Calculated properties

Q: What does TASK give for HgHf2Ti (P4/mmm)?
A: The average DOS within approximately ±0.2 eV of the Fermi level is 0.949 states/eV per atom and the average v<sub>F</sub> is 2.804 10⁵ m/s.

Q: What does HSE06 give for CaIn4Sb2 (R-3m) (remark: without LO-TO splitting)?
A: The maximum zone-center phonon frequency (no LO-TO splitting) is 174 cm⁻¹.

Q: What does PBEsol give for BaCaSe6 (Amm2)?
A: The Γ-point frequency of the computational cell's topmost phonon branch is 271.9 cm⁻¹.

Q: What does r²SCAN give for Mg2ScTaO6 (R3) (-0.75% biaxial strain in the (0001) plane) (remark: without LO-TO splitting)?
A: The maximum zone-center phonon frequency (no LO-TO splitting) is 797 cm⁻¹.

Q: What does DD-RSH-CAM give for Li2GeSe3 (Imm2)?
A: The computed smallest valence-to-conduction band gap at the same k-point is 2.237 eV.

Task: estimate the r2SCAN+SOC result for YScAl<sub>6</sub> (P-6m2).
Answer: formation energy -0.44 eV per atom

Task: estimate the PBEsol result for Sr<sub>4</sub>Ir<sub>4</sub>TlCdSi<sub>2</sub> (I4mm).
Answer: average DOS within approximately ±0.4 eV of the Fermi level 0.419 states/eV per atom, modulus of rigidity (Hill average) 34.52 GPa, VRH Young's modulus 84.67 GPa, single-crystal elastic constant C11 147.4 GPa, single-crystal elastic constant C12 33.92 GPa and single-crystal elastic constant C13 24.84 GPa

Q: What does HSE03 give for Sc<sub>2</sub>Te (P4/nmm) (remark: doubtful: it relaxed to a cell whose proportions differ from the given one's by over 8%)?
A: The incompressibility is 28 GPa.